DFT results

Mg3Au4Al7 (#12) by r2SCAN meta-GGA → unscreened plasma energy of free electrons 5.62 eV, least unscreened plasma energy over polarisations 4.83 eV, lowest plasmon 14.65 eV, plasmonic quality −ε1/ε2 at 633 nm 0.54, sunlight absorbed by an opaque piece 27 %, daylight through a 10 nm film 16 %
Hf3GaC (Cmcm) by r2SCAN meta-GGA → unscreened plasma energy of free electrons 4.24 eV, least unscreened plasma energy over polarisations 2.89 eV, lowest plasmon 18.58 eV, sunlight absorbed by an opaque piece 50 %, daylight through a 10 nm film 29 %, width of hyperbolic range 0.00 eV
VRhSb (#216) by r2SCAN meta-GGA → unscreened plasma energy of free electrons 2.46 eV, lowest plasmon 16.06 eV, sunlight absorbed by an opaque piece 54 %, daylight through a 10 nm film 22 %, mean interband ε2 from 800 to 2500 nm 19
BaSc2As2O (#123) by r2SCAN meta-GGA → unscreened plasma energy of free electrons 2.12 eV, least unscreened plasma energy over polarisations 1.67 eV, lowest plasmon 9.57 eV, sunlight absorbed by an opaque piece 69 %, daylight through a 10 nm film 53 %, width of hyperbolic range 0.03 eV
Ti2NiIr (#225) by r2SCAN meta-GGA → unscreened plasma energy of free electrons 4.37 eV, lowest plasmon 12.53 eV, sunlight absorbed by an opaque piece 43 %, daylight through a 10 nm film 28 %, mean interband ε2 from 800 to 2500 nm 44
RuAgP (#129) by r2SCAN meta-GGA → unscreened plasma energy of free electrons 3.31 eV, least unscreened plasma energy over polarisations 2.49 eV, lowest plasmon 19.70 eV, sunlight absorbed by an opaque piece 53 %, daylight through a 10 nm film 16 %, width of hyperbolic range 0.04 eV
Y2Rh3Pt (#166) by r2SCAN meta-GGA → unscreened plasma energy of free electrons 3.64 eV, lowest plasmon 9.85 eV, plasmonic quality −ε1/ε2 at 633 nm 0.35, sunlight absorbed by an opaque piece 35 %, daylight through a 10 nm film 18 %, width of hyperbolic range 0.00 eV
Ba2Au2Sn3 (Cmcm) by r2SCAN meta-GGA → unscreened plasma energy of free electrons 3.04 eV, least unscreened plasma energy over polarisations 2.55 eV, lowest plasmon 10.76 eV, sunlight absorbed by an opaque piece 48 %, daylight through a 10 nm film 24 %, width of hyperbolic range 0.00 eV
Ga7Sn (Fm-3m) by r2SCAN meta-GGA → unscreened plasma energy of free electrons 11.19 eV, lowest plasmon 13.53 eV, plasmonic quality −ε1/ε2 at 633 nm 2.5, sunlight absorbed by an opaque piece 8 %, daylight through a 10 nm film 9 %, mean interband ε2 from 800 to 2500 nm 40
MgNiRuP2 (I-4m2) by r2SCAN meta-GGA → unscreened plasma energy of free electrons 2.78 eV, least unscreened plasma energy over polarisations 2.16 eV, lowest plasmon 20.98 eV, plasmonic quality −ε1/ε2 at 633 nm 0.18, sunlight absorbed by an opaque piece 48 %, daylight through a 10 nm film 35 %
YMgIr (Pnma) by r2SCAN meta-GGA → unscreened plasma energy of free electrons 3.61 eV, least unscreened plasma energy over polarisations 3.46 eV, lowest plasmon 13.03 eV, plasmonic quality −ε1/ε2 at 633 nm 0.07, sunlight absorbed by an opaque piece 42 %, daylight through a 10 nm film 23 %
PrPdPb (#189) by r2SCAN meta-GGA → unscreened plasma energy of free electrons 2.51 eV, least unscreened plasma energy over polarisations 2.11 eV, lowest plasmon 12.36 eV, plasmonic quality −ε1/ε2 at 633 nm 0.04, sunlight absorbed by an opaque piece 44 %, daylight through a 10 nm film 25 %
wilkmanite (Ni3Se4) by r2SCAN meta-GGA → unscreened plasma energy of free electrons 3.38 eV, least unscreened plasma energy over polarisations 3.22 eV, lowest plasmon 21.48 eV, plasmonic quality −ε1/ε2 at 633 nm 0.46, sunlight absorbed by an opaque piece 40 %, daylight through a 10 nm film 29 %
MgCu2In2 (#59) by r2SCAN meta-GGA → unscreened plasma energy of free electrons 7.06 eV, least unscreened plasma energy over polarisations 5.69 eV, lowest plasmon 12.39 eV, plasmonic quality −ε1/ε2 at 633 nm 0.26, sunlight absorbed by an opaque piece 30 %, daylight through a 10 nm film 19 %
BaPd2Sn5 (#71) by r2SCAN meta-GGA → unscreened plasma energy of free electrons 4.66 eV, least unscreened plasma energy over polarisations 3.42 eV, lowest plasmon 11.73 eV, plasmonic quality −ε1/ε2 at 633 nm 0.58, sunlight absorbed by an opaque piece 32 %, daylight through a 10 nm film 24 %
MgAg6Sn2 (#136) by r2SCAN meta-GGA → unscreened plasma energy of free electrons 5.60 eV, least unscreened plasma energy over polarisations 5.51 eV, lowest plasmon 9.43 eV, plasmonic quality −ε1/ε2 at 633 nm 0.78, sunlight absorbed by an opaque piece 27 %, daylight through a 10 nm film 23 %
Ta2GaB (#194) by r2SCAN meta-GGA → unscreened plasma energy of free electrons 4.04 eV, least unscreened plasma energy over polarisations 3.86 eV, lowest plasmon 20.58 eV, sunlight absorbed by an opaque piece 49 %, daylight through a 10 nm film 26 %, width of hyperbolic range 0.00 eV
ScIrGe (#129) by r2SCAN meta-GGA → unscreened plasma energy of free electrons 2.57 eV, least unscreened plasma energy over polarisations 2.29 eV, lowest plasmon 15.85 eV, sunlight absorbed by an opaque piece 52 %, daylight through a 10 nm film 25 %, width of hyperbolic range 0.00 eV
La2Pd2Zn3 (#12) by r2SCAN meta-GGA → unscreened plasma energy of free electrons 3.55 eV, least unscreened plasma energy over polarisations 2.66 eV, lowest plasmon 11.97 eV, plasmonic quality −ε1/ε2 at 633 nm 0.24, sunlight absorbed by an opaque piece 39 %, daylight through a 10 nm film 25 %
Ti4SiPN2 (#187) by r2SCAN meta-GGA → unscreened plasma energy of free electrons 3.89 eV, least unscreened plasma energy over polarisations 2.85 eV, lowest plasmon 16.39 eV, plasmonic quality −ε1/ε2 at 633 nm 0.07, sunlight absorbed by an opaque piece 40 %, daylight through a 10 nm film 19 %
SrRuSi (#129) by r2SCAN meta-GGA → unscreened plasma energy of free electrons 1.76 eV, least unscreened plasma energy over polarisations 1.11 eV, lowest plasmon 13.28 eV, sunlight absorbed by an opaque piece 54 %, daylight through a 10 nm film 48 %, width of hyperbolic range 0.00 eV
Ti3TaW (#12) by r2SCAN meta-GGA → unscreened plasma energy of free electrons 3.02 eV, least unscreened plasma energy over polarisations 2.80 eV, lowest plasmon 9.91 eV, plasmonic quality −ε1/ε2 at 633 nm 0.05, sunlight absorbed by an opaque piece 40 %, daylight through a 10 nm film 25 %
TiV2Mo6 (#12) by r2SCAN meta-GGA → unscreened plasma energy of free electrons 5.51 eV, least unscreened plasma energy over polarisations 5.13 eV, lowest plasmon 11.02 eV, plasmonic quality −ε1/ε2 at 633 nm 0.07, sunlight absorbed by an opaque piece 33 %, daylight through a 10 nm film 14 %
Ti2AlC (#160) by r2SCAN meta-GGA → unscreened plasma energy of free electrons 3.63 eV, least unscreened plasma energy over polarisations 1.45 eV, lowest plasmon 16.31 eV, sunlight absorbed by an opaque piece 48 %, daylight through a 10 nm film 29 %, width of hyperbolic range 0.01 eV